DFT results

compound  space group  method  result
ZrVMo  Imma  r²SCAN  color coordinate L* 84; a* value 0.00; b* 2; CIELAB chroma C* 2
orthorhombic BaB₂Se₄  Cccm  r2SCAN+rVV10  magnitude of the B quadrupole coupling constant 0.111 MHz; max. NQR freq. (B) 0.056 MHz
MgNi2Ge  P63/mmc  r²SCAN  stiffness matrix element C11 242 GPa; stiffness matrix element C12 105 GPa; stiffness matrix element C13 47.0 GPa; stiffness matrix element C33 134 GPa; stiffness matrix element C44 59.9 GPa
orthorhombic Ca₃Pd₂Ag₂  Cmmm  r²SCAN  4d-projected electron count per Pd site in the occupied bands 9.7; DOS-weighted average of E − E_F over occupied Pd 4d states -2.80 eV; 4d-projected electron count per Ag site in the occupied bands 9.9; DOS-weighted average of E − E_F over occupied Ag 4d states -4.92 eV
FrLa2AgS4  Cmcm  r2SCAN+rVV10  m_e* 0.91 m_e
C16H11NO3  P-1  r2SCAN+rVV10  shortest H–O distance 1.00 angstrom; shortest H–N distance 1.02 angstrom; shortest C–H distance 1.08 angstrom; shortest C–O distance 1.23 angstrom; shortest C–N distance 1.34 angstrom; shortest C–C bond length 1.38 angstrom
trigonal Nb₃V₈Au  P3m1  r²SCAN  formation energy from the elements -0.01 eV atom⁻¹
La8MgAl7O24  Pm-3m  r²SCAN  formation energy from the elements -3.52 eV atom⁻¹